First-principles data

1. a-InGaZnO (In:Ga:Zn = 2:1:1), O atom (bonded to 3 In and 1 Ga; 2.74 Å from the defect) at an O vacancy holding two H (charge 0; as two H on metals; the missing O was bonded to 4 In; nearest metals In at 1.9 Å, In at 2.4 Å, In at 2.6 Å, In at 3.5 Å and In at 3.6 Å): LAK on r2SCAN geometries (remark: such values missed their lab check; a learned potential made the glass; includes a lasting rearrangement of the glass; the sign means little, as η is near 1) quadrupole coupling C_Q of ¹⁷O 2.36 MHz